First-principles data

r2SCAN gives SnSc6GeSe4 (C2/m) an average Se-site bond length (6 nearest neighbors) of 2.788 angstrom.